DFT results

Crystal & System & Theory & Remark & Result \\
\hline
bare TiN(100) slab & reaction RuCpEt(CO)2 → Ru(C5H5)Et(CO)* + CO* (RuCpEt(CO)2 = dicarbonyl(cyclopentadienyl)(ethyl)ruthenium) at a full inhibitor layer of acetylacetone (enol) (bound by Hacac → C5H7O2* + ½ H2; 3.4 per nm²), less one molecule per cell,, simulation cell cross-section 1.78 nm² & r2SCAN+rVV10 & not checked against measurements; an unconfirmed saddle; its electronic state is in doubt & activation barrier from the adsorbed state 1.97 eV \\
amorphous HfO2 with 6.7 OH per nm² & reaction C8H17S* + H* → OctSH at a full inhibitor layer of 1-octanethiol (bound by OctSH + OH* → C8H17S* + H2O; 4.2 per nm²), 1.19 nm² cell & r2SCAN+rVV10 & this method missed its lab check on layers' densities and losses; one patch of a glass that a learned potential made & reaction barrier 0.60 eV; energy change of reaction, with the products still adsorbed -0.26 eV; ΔE$_{r}$ (gaseous product desorbed) 1.24 eV; byproduct desorption energy, E$_{des}$ 1.49 eV \\
amorphous SiO$_{2}$ surface with an OH density of 4.1 nm⁻² & reaction O-H* + Cu(hfac)2 → O-Cu(hfac)* + Hhfac (Cu(hfac)2 = bis(hexafluoroacetylacetonato)copper) at a full inhibitor layer of (dimethylamino)trimethylsilane (bound by SiMe3(NMe2) + H* → SiC3H9* + C2H7N; 2.8 per nm²), simulation cell cross-section 1.45 nm² & rev-vdW-DF2//r2SCAN+rVV10 & not checked against measurements; crowded by its periodic images; one patch of a glass that a learned potential made; the slab has a lower form & activation barrier from the adsorbed state 2.32 eV \\
Si$_{3}$N$_{4}$ (amorphous, 4.3 F and 4.3 NH per nm² of surface) & reaction N-H* + Ru(PhEt)(Et-chd) → N-Ru(PhEt)(Et-chd·H)* (Ru(PhEt)(Et-chd) = (1-ethyl-1,4-cyclohexadiene)(ethylbenzene)ruthenium), simulation cell cross-section 1.16 nm² & rev-vdW-DF2//r2SCAN+rVV10 & r2SCAN+rVV10 missed its lab check on barriers; a lower path may exist; crowded by its periodic images; its edge-sharing tetrahedra may be unusually reactive; one patch of a glass that a learned potential made; the saddle may be that of another motion; the slab has a lower form & activation barrier from the adsorbed state 1.64 eV \\
Si(100)-(2×1), with one H on each dimer atom & reaction Si-H* + MoO2(acac)2 → Si-MoO2(acac)* + Hacac (MoO2(acac)2 = bis(acetylacetonato)dioxomolybdenum), 2.36 nm² cell & optB88-vdW//r2SCAN+rVV10 & r2SCAN+rVV10 missed its lab check on barriers & activation barrier from the adsorbed state 2.13 eV; saddle-point energy relative to the isolated reactants 1.12 eV \\
Cu (111), bare & reaction Al(iBu)3 → Al(iBu)2* + iBu* (Al(iBu)3 = triisobutylaluminium), simulation cell cross-section 1.48 nm² & optB88-vdW//r2SCAN+rVV10 & r2SCAN+rVV10 missed its lab check on barriers & activation barrier from the adsorbed state 0.24 eV; saddle-point energy relative to the isolated reactants -1.32 eV \\
H-terminated Ru(0001) with one H atom in every fcc hollow & reaction Hf(NMe2)4 → HfC8H24N4(H)* (in which its N bonds to the surface's H, with what it took from the surface in brackets; Hf(NMe2)4 = tetrakis(dimethylamido)hafnium), simulation cell cross-section 1.01 nm² & rev-vdW-DF2//r2SCAN+rVV10 & r2SCAN+rVV10 missed its lab check on barriers & activation barrier from the adsorbed state 0.56 eV; saddle-point energy relative to the isolated reactants -0.35 eV \\